Calculated properties

Q: What does LDA give for the barium tin telluride Ba₃SnTe₄ (Pm3̄m) (remark: doubtful: the cell and its end members may not have kept one structure)?
A: The alloy formation enthalpy from the Fm3̄m parent compounds SnTe and BaTe is 70.08 meV/atom.